Relaxed structures from a DFT study of interstitial Ga at the 30° Shockley partial in Si (Fd-3m)

They can include metastable forms and reference structures, such as a clean host or a free molecule. Learned potentials proposed many of the starting structures, and made any amorphous part.

The defect in the dipole's cell (GaSi576, net moment 1 μB), relaxed in r2SCAN:
577
Lattice="20.5541 -18.8822 0.9265 19.5229 18.8822 -0.7957 0 0 15.3992" pbc="T T T"
Si 11.993 9.026 -0.315
Si 27.567 9.822 -0.267
Si 16.498 5.889 -0.152
Si 25.379 6.672 -0.183
Si 25.361 9.02 -0.189
Si 14.232 9.809 -0.201
Si 14.261 12.177 -0.178
Si 21.014 2.741 -0.052
Si 16.549 3.532 -0.087
Si 23.221 3.532 -0.079
Si 23.169 5.884 -0.132
Si 18.723 6.668 -0.126
Si 18.706 9.024 -0.14
Si 20.929 9.807 -0.137
Si 20.94 12.163 -0.106
Si 23.159 12.949 -0.133
Si 16.503 12.952 -0.114
Si 23.195 15.305 -0.065
Si 16.564 15.311 -0.039
Si 18.806 16.107 -0.016
Si 12.38 -0.413 0.143
Si 18.913 -0.399 0.08
Si 14.552 0.388 0.07
Si 21.117 0.388 0.057
Si 12.424 -2.78 0.268
Si 25.75 -2.75 0.255
Si 28.084 -6.669 0.407
Si 10.289 -6.037 0.436
Si 10.286 -3.728 0.438
Si 30.319 -3.476 0.45
Si 30.326 -5.869 0.515
Si 8.049 -6.728 0.555
Si 5.879 -2.774 0.672
Si 32.605 -2.73 0.836
Si 5.955 -0.393 0.85
Si 3.791 0.409 0.942
Si 39.557 -0.407 1.071
Si 37.369 0.401 1.123
Si 4.068 2.764 1.165
Si 6.336 3.529 1.246
Si 32.892 -0.365 1.329
Si 6.38 5.893 1.322
Si 33.12 3.603 1.433
Si 33.136 5.944 1.479
Si 8.629 6.646 1.522
Si 28.7 6.711 1.603
Si 28.689 9.051 1.627
Si 10.88 9.832 1.587
Si 9.188 -0.626 1.719
Si 10.951 2.692 1.682
Si 30.914 2.864 1.651
Si 13.136 5.878 1.682
Si 26.503 5.894 1.728
Si 15.357 9.03 1.737
Si 24.252 9.8 1.746
Si 24.343 2.745 1.844
Si 13.174 3.515 1.763
Si 26.542 3.54 1.775
Si 19.84 5.881 1.807
Si 15.366 6.668 1.758
Si 22.056 6.665 1.795
Si 22.036 9.018 1.784
Si 17.589 9.809 1.782
Si 24.254 12.149 1.773
Si 17.609 12.169 1.813
Si 19.838 12.954 1.828
Si 28.858 -0.386 1.913
Si 24.467 0.392 1.936
Si 17.677 2.744 1.861
Si 19.894 3.527 1.863
Si 19.89 15.311 1.902
Si 22.115 16.107 1.884
Si 15.597 -0.402 2.042
Si 22.265 -0.402 1.975
Si 11.248 0.366 2.039
Si 17.801 0.391 2.003
Si 17.968 -16.112 2.097
Si 20.195 -15.318 2.08
Si 20.177 -3.537 2.115
Si 15.727 -2.755 2.13
Si 22.394 -2.754 2.12
Si 20.243 -12.961 2.153
Si 15.824 -12.159 2.205
Si 22.473 -12.178 2.17
Si 15.823 -9.81 2.23
Si 22.489 -9.819 2.2
Si 18.04 -9.027 2.194
Si 24.722 -9.041 2.248
Si 18.017 -6.675 2.182
Si 24.711 -6.679 2.226
Si 13.572 -5.908 2.244
Si 20.234 -5.891 2.173
Si 13.529 -3.555 2.194
Si 26.899 -3.531 2.218
Si 11.388 -9.068 2.348
Si 26.943 -5.892 2.305
Si 9.172 -2.886 2.329
Si 29.127 -2.716 2.306
Si 30.92 0.618 2.33
Si 29.202 -9.854 2.406
Si 11.377 -6.729 2.371
Si 31.455 -6.67 2.475
Si 6.943 -5.957 2.499
Si 6.963 -3.619 2.547
Si 33.701 -5.905 2.664
Si 7.258 0.364 2.7
Si 33.759 -3.537 2.757
Si 36.025 -2.771 2.823
Si 2.722 -0.406 2.861
Si 0.533 0.4 2.914
Si 36.309 -0.419 3.046
Si 34.159 0.41 3.196
Si 7.48 2.705 3.154
Si 34.208 2.786 3.321
Si 32.029 6.714 3.423
Si 9.75 3.431 3.539
Si 29.79 3.711 3.538
Si 9.755 5.823 3.48
Si 29.789 6.021 3.538
Si 11.994 9.025 3.539
Si 11.99 6.645 3.582
Si 27.581 9.808 3.58
Si 14.317 2.734 3.729
Si 27.651 2.77 3.701
Si 16.492 5.884 3.699
Si 23.179 5.883 3.716
Si 18.718 6.666 3.724
Si 25.39 6.673 3.661
Si 18.705 9.024 3.709
Si 25.367 9.023 3.658
Si 14.23 9.814 3.65
Si 20.929 9.809 3.712
Si 14.254 12.185 3.678
Si 20.945 12.166 3.742
Si 16.497 12.954 3.742
Si 23.168 12.952 3.714
Si 27.705 0.404 3.818
Si 21.022 2.742 3.796
Si 16.541 3.526 3.765
Si 23.229 3.529 3.767
Si 16.555 15.314 3.824
Si 23.217 15.309 3.78
Si 18.794 16.107 3.843
Si 18.952 -0.397 3.919
Si 25.529 -0.4 3.899
Si 14.44 0.385 3.95
Si 21.154 0.39 3.896
Si 21.28 -16.115 3.998
Si 16.895 -15.306 4.048
Si 23.522 -15.321 4.024
Si 19.056 -2.75 4.029
Si 12.228 -0.431 4.048
Si 16.923 -12.952 4.113
Si 23.579 -12.962 4.098
Si 19.143 -12.169 4.087
Si 19.149 -9.813 4.116
Si 21.373 -9.032 4.121
Si 21.353 -6.676 4.106
Si 16.904 -5.893 4.108
Si 23.579 -5.898 4.135
Si 16.849 -3.541 4.055
Si 23.525 -3.541 4.066
Si 12.417 -2.776 4.125
Si 25.745 -2.746 4.105
Si 25.821 -12.188 4.165
Si 12.51 -9.836 4.243
Si 25.846 -9.821 4.187
Si 14.715 -9.031 4.165
Si 14.695 -6.681 4.157
Si 28.086 -9.041 4.303
Si 28.093 -6.662 4.255
Si 10.246 -5.917 4.293
Si 10.227 -3.556 4.301
Si 30.347 -3.458 4.292
Si 8.047 -6.727 4.405
Si 30.332 -5.845 4.356
Si 5.92 -2.793 4.514
Si 6.135 -0.431 4.638
Si 32.629 -2.732 4.668
Si 3.928 0.391 4.747
Si 30.931 0.617 4.774
Si 39.505 -0.408 4.961
Si 37.315 0.398 5.029
Si 4.087 2.755 5.005
Si 32.984 -0.404 5.057
Si 6.35 3.518 5.08
Si 6.388 5.887 5.163
Si 33.133 3.621 5.263
Si 33.141 5.957 5.328
Si 30.93 2.877 5.38
Si 8.634 6.645 5.366
Si 10.876 9.84 5.434
Si 10.924 2.678 5.547
Si 13.127 5.866 5.536
Si 28.694 6.722 5.498
Si 28.687 9.059 5.5
Si 13.159 3.499 5.618
Si 26.535 3.547 5.625
Si 26.497 5.9 5.583
Si 15.36 6.661 5.608
Si 22.058 6.665 5.639
Si 15.355 9.025 5.585
Si 22.036 9.017 5.631
Si 17.589 9.805 5.631
Si 24.251 9.799 5.592
Si 24.25 12.147 5.626
Si 28.971 -0.363 5.687
Si 17.681 2.745 5.706
Si 24.339 2.746 5.701
Si 19.896 3.529 5.709
Si 19.842 5.883 5.653
Si 17.612 12.165 5.661
Si 19.842 12.952 5.675
Si 19.898 15.31 5.747
Si 22.126 16.108 5.725
Si 15.63 -0.402 5.848
Si 22.246 -0.402 5.848
Si 17.824 0.393 5.823
Si 24.443 0.393 5.819
Si 20.189 -15.317 5.938
Si 17.961 -16.114 5.959
Si 20.24 -12.96 6.006
Si 22.47 -12.173 6.023
Si 18.041 -9.025 6.046
Si 18.016 -6.672 6.036
Si 20.233 -5.891 6.025
Si 13.535 -3.558 6.043
Si 20.176 -3.536 5.967
Si 15.732 -2.756 5.972
Si 22.392 -2.754 5.971
Si 11.093 0.346 5.989
Si 15.829 -12.152 6.052
Si 15.825 -9.804 6.082
Si 22.49 -9.814 6.05
Si 24.724 -9.034 6.099
Si 24.716 -6.671 6.075
Si 13.577 -5.91 6.087
Si 26.916 -3.512 6.063
Si 29.152 -2.693 6.136
Si 11.388 -9.069 6.173
Si 11.38 -6.733 6.172
Si 26.95 -5.88 6.151
Si 29.203 -9.854 6.254
Si 31.446 -6.659 6.323
Si 9.146 -2.875 6.307
Si 6.938 -5.961 6.353
Si 6.946 -3.624 6.425
Si 33.691 -5.9 6.523
Si 33.735 -3.532 6.608
Si 35.997 -2.765 6.681
Si 2.783 -0.405 6.66
Si 0.59 0.399 6.728
Si 7.096 0.393 6.652
Si 36.164 -0.402 6.937
Si 9.146 -0.623 6.963
Si 7.452 2.723 7.024
Si 33.961 0.422 7.058
Si 34.163 2.785 7.17
Si 9.747 5.829 7.333
Si 32.029 6.72 7.274
Si 9.735 3.441 7.395
Si 29.841 3.56 7.374
Si 29.826 5.917 7.382
Si 11.985 6.648 7.431
Si 11.992 9.028 7.385
Si 27.567 9.824 7.431
Si 27.652 2.771 7.543
Si 16.498 5.889 7.547
Si 25.376 6.678 7.51
Si 25.36 9.024 7.507
Si 14.232 9.81 7.499
Si 14.258 12.178 7.522
Si 27.824 0.424 7.612
Si 14.331 2.734 7.575
Si 21.013 2.742 7.646
Si 16.549 3.532 7.613
Si 23.219 3.534 7.617
Si 23.168 5.886 7.566
Si 18.723 6.668 7.573
Si 18.706 9.024 7.559
Si 20.93 9.807 7.562
Si 20.941 12.163 7.593
Si 23.16 12.949 7.566
Si 16.501 12.953 7.586
Si 23.197 15.305 7.635
Si 25.619 -0.395 7.723
Si 16.561 15.312 7.662
Si 18.803 16.107 7.685
Si 21.294 -16.115 7.842
Si 12.381 -0.413 7.842
Si 18.911 -0.398 7.778
Si 14.552 0.387 7.769
Si 21.114 0.388 7.752
Si 16.866 -15.316 7.901
Si 23.534 -15.324 7.864
Si 23.585 -12.964 7.942
Si 19.135 -12.173 7.939
Si 16.841 -3.538 7.906
Si 23.531 -3.535 7.913
Si 19.048 -2.751 7.879
Si 25.755 -2.743 7.95
Si 16.912 -12.958 7.965
Si 25.827 -12.194 8.009
Si 19.148 -9.816 7.967
Si 25.847 -9.825 8.034
Si 14.709 -9.033 8.017
Si 21.373 -9.032 7.972
Si 14.684 -6.683 8.01
Si 21.356 -6.675 7.956
Si 16.895 -5.892 7.96
Si 23.583 -5.893 7.983
Si 12.425 -2.78 7.968
Si 12.495 -9.817 8.095
Si 28.088 -6.66 8.106
Si 10.29 -6.037 8.135
Si 10.287 -3.728 8.137
Si 30.325 -3.443 8.147
Si 28.086 -9.041 8.151
Si 30.322 -5.836 8.209
Si 8.05 -6.727 8.254
Si 5.881 -2.775 8.371
Si 32.596 -2.719 8.53
Si 5.959 -0.394 8.549
Si 3.796 0.409 8.641
Si 39.553 -0.407 8.772
Si 37.36 0.398 8.827
Si 4.069 2.764 8.864
Si 6.337 3.529 8.945
Si 32.827 -0.381 8.984
Si 6.38 5.894 9.022
Si 33.117 3.611 9.133
Si 33.135 5.95 9.179
Si 8.629 6.647 9.22
Si 30.904 2.889 9.338
Si 28.696 6.722 9.305
Si 28.687 9.059 9.329
Si 10.876 9.84 9.282
Si 9.189 -0.626 9.418
Si 10.951 2.692 9.381
Si 13.136 5.877 9.381
Si 26.496 5.911 9.423
Si 15.357 9.03 9.436
Si 24.253 9.801 9.445
Si 24.34 2.75 9.541
Si 13.175 3.514 9.462
Si 26.532 3.563 9.463
Si 19.84 5.882 9.506
Si 15.366 6.668 9.457
Si 22.057 6.666 9.493
Si 22.037 9.018 9.483
Si 17.589 9.809 9.481
Si 24.255 12.149 9.473
Si 17.608 12.168 9.512
Si 19.838 12.953 9.527
Si 28.821 -0.375 9.608
Si 24.458 0.397 9.624
Si 17.677 2.744 9.56
Si 19.893 3.528 9.562
Si 19.89 15.31 9.601
Si 22.116 16.106 9.583
Si 15.598 -0.402 9.742
Si 22.258 -0.4 9.67
Si 11.248 0.366 9.739
Si 17.802 0.391 9.702
Si 17.968 -16.115 9.797
Si 20.194 -15.32 9.78
Si 20.176 -3.536 9.813
Si 15.727 -2.755 9.83
Si 22.392 -2.752 9.816
Si 20.242 -12.962 9.853
Si 15.824 -12.157 9.905
Si 22.473 -12.178 9.87
Si 15.824 -9.808 9.931
Si 22.489 -9.819 9.899
Si 18.04 -9.026 9.894
Si 24.722 -9.04 9.947
Si 18.017 -6.674 9.882
Si 24.71 -6.677 9.925
Si 13.572 -5.907 9.944
Si 20.234 -5.89 9.872
Si 13.529 -3.554 9.894
Si 26.898 -3.525 9.917
Si 30.883 0.622 9.903
Si 11.388 -9.065 10.049
Si 26.941 -5.888 10.003
Si 9.172 -2.886 10.029
Si 29.12 -2.698 10.002
Si 29.201 -9.852 10.105
Si 11.377 -6.727 10.072
Si 31.449 -6.659 10.168
Si 6.944 -5.958 10.199
Si 6.964 -3.619 10.247
Si 33.697 -5.905 10.365
Si 33.742 -3.539 10.439
Si 7.26 0.363 10.399
Si 36.011 -2.774 10.521
Si 2.727 -0.407 10.557
Si 0.539 0.399 10.61
Si 36.282 -0.419 10.745
Si 34.115 0.388 10.841
Si 7.481 2.705 10.853
Si 34.199 2.767 11.011
Si 32.028 6.715 11.124
Si 9.751 3.432 11.238
Si 29.787 3.72 11.234
Si 9.754 5.823 11.179
Si 29.787 6.028 11.238
Si 11.993 9.027 11.234
Si 11.989 6.647 11.279
Si 14.231 9.814 11.35
Si 27.581 9.809 11.283
Si 14.317 2.734 11.428
Si 27.636 2.804 11.388
Si 16.493 5.884 11.398
Si 23.178 5.886 11.415
Si 18.719 6.666 11.423
Si 25.388 6.679 11.362
Si 18.705 9.023 11.408
Si 25.366 9.027 11.359
Si 20.929 9.808 11.411
Si 14.254 12.183 11.376
Si 20.946 12.165 11.441
Si 16.497 12.953 11.44
Si 23.168 12.951 11.414
Si 27.648 0.448 11.46
Si 21.022 2.744 11.495
Si 16.542 3.526 11.465
Si 23.228 3.533 11.466
Si 16.551 15.312 11.518
Si 23.218 15.308 11.479
Si 18.791 16.106 11.539
Si 18.952 -0.396 11.619
Si 25.499 -0.397 11.594
Si 14.441 0.385 11.65
Si 21.154 0.391 11.595
Si 21.281 -16.115 11.697
Si 16.886 -15.315 11.745
Si 23.523 -15.322 11.723
Si 19.057 -2.75 11.728
Si 12.228 -0.431 11.749
Si 16.919 -12.958 11.812
Si 23.579 -12.963 11.798
Si 19.139 -12.173 11.787
Si 19.147 -9.816 11.816
Si 21.371 -9.033 11.821
Si 21.352 -6.677 11.806
Si 16.905 -5.893 11.808
Si 23.577 -5.897 11.834
Si 16.85 -3.541 11.755
Si 23.519 -3.54 11.763
Si 12.418 -2.776 11.825
Si 25.736 -2.74 11.799
Si 25.821 -12.188 11.864
Si 12.51 -9.835 11.945
Si 25.845 -9.821 11.886
Si 14.715 -9.03 11.865
Si 14.695 -6.681 11.857
Si 28.085 -9.041 12.002
Si 28.09 -6.661 11.954
Si 10.246 -5.916 11.994
Si 10.227 -3.555 12.001
Si 30.337 -3.454 11.989
Si 8.047 -6.726 12.107
Si 30.329 -5.843 12.057
Si 5.921 -2.793 12.213
Si 6.135 -0.431 12.338
Si 30.902 0.612 12.35
Si 32.621 -2.74 12.366
Si 3.928 0.391 12.446
Si 32.959 -0.405 12.746
Si 39.508 -0.408 12.651
Si 37.32 0.398 12.712
Si 4.087 2.755 12.704
Si 6.35 3.518 12.779
Si 6.388 5.887 12.863
Si 33.126 3.6 12.955
Si 33.137 5.942 13.025
Si 30.921 2.851 13.065
Si 8.633 6.645 13.065
Si 10.877 9.837 13.132
Si 10.924 2.679 13.247
Si 13.127 5.867 13.234
Si 28.696 6.717 13.203
Si 28.689 9.055 13.204
Si 28.897 -0.363 13.314
Si 13.159 3.5 13.317
Si 26.531 3.555 13.326
Si 26.495 5.905 13.285
Si 15.36 6.661 13.307
Si 22.058 6.665 13.34
Si 15.355 9.025 13.284
Si 22.036 9.017 13.332
Si 17.589 9.805 13.331
Si 24.251 9.798 13.295
Si 24.25 12.146 13.327
Si 17.682 2.745 13.406
Si 24.337 2.75 13.4
Si 19.897 3.529 13.41
Si 19.842 5.883 13.353
Si 17.612 12.164 13.359
Si 19.842 12.952 13.374
Si 19.897 15.31 13.443
Si 22.125 16.108 13.423
Si 15.631 -0.402 13.548
Si 22.242 -0.402 13.55
Si 17.826 0.392 13.524
Si 24.435 0.398 13.522
Si 20.188 -15.318 13.635
Si 17.96 -16.115 13.654
Si 20.239 -12.961 13.705
Si 22.469 -12.174 13.722
Si 22.488 -9.815 13.75
Si 18.039 -9.028 13.746
Si 18.015 -6.675 13.736
Si 20.232 -5.892 13.725
Si 13.535 -3.558 13.743
Si 20.174 -3.537 13.666
Si 15.732 -2.756 13.672
Si 22.39 -2.754 13.672
Si 11.092 0.347 13.689
Si 15.825 -12.16 13.75
Si 15.823 -9.81 13.781
Si 24.722 -9.035 13.798
Si 24.714 -6.673 13.775
Si 13.577 -5.91 13.787
Si 26.892 -3.518 13.758
Si 29.129 -2.706 13.83
Si 11.388 -9.07 13.874
Si 11.38 -6.733 13.873
Si 26.949 -5.886 13.852
Si 29.203 -9.855 13.953
Si 31.448 -6.664 14.02
Si 9.145 -2.875 14.007
Si 6.937 -5.96 14.054
Si 6.945 -3.623 14.125
Si 33.693 -5.902 14.223
Si 33.737 -3.532 14.304
Si 36.001 -2.767 14.378
Si 2.782 -0.405 14.358
Si 0.589 0.399 14.423
Si 7.094 0.393 14.352
Si 36.19 -0.406 14.622
Si 9.144 -0.622 14.663
Si 7.451 2.723 14.723
Si 33.991 0.415 14.753
Si 34.164 2.78 14.867
Ga 30.887 -0.586 15.039
Si 9.747 5.829 15.033
Si 32.029 6.71 14.972
Si 9.735 3.441 15.095
Si 29.846 3.528 15.077
Si 29.831 5.896 15.082
Si 11.985 6.647 15.131
Si 27.65 2.765 15.239
Si 27.81 0.417 15.309
Si 14.331 2.735 15.274
Si 25.606 -0.404 15.424
Si 21.293 -16.115 15.54
Si 16.866 -15.319 15.597
Si 23.533 -15.324 15.563
Si 23.584 -12.965 15.641
Si 19.134 -12.175 15.638
Si 16.841 -3.539 15.606
Si 23.526 -3.539 15.615
Si 19.049 -2.751 15.58
Si 16.911 -12.961 15.663
Si 25.826 -12.196 15.708
Si 19.147 -9.818 15.666
Si 25.846 -9.827 15.733
Si 14.708 -9.036 15.716
Si 21.371 -9.034 15.672
Si 14.684 -6.686 15.71
Si 21.355 -6.676 15.655
Si 16.894 -5.893 15.659
Si 23.582 -5.896 15.684
Si 12.494 -9.824 15.794
Si 28.085 -9.047 15.851
